{"compound": "half-Heusler ScPdBi", "space_group": "F-43m", "method": "MS-B86bl", "volume [Å³ per atom]": 22.7}
{"compound": "intermetallic TaNiCo₃Cu", "space_group": "R3m", "method": "PBEsol", "volume [Å³ per atom]": 11.6}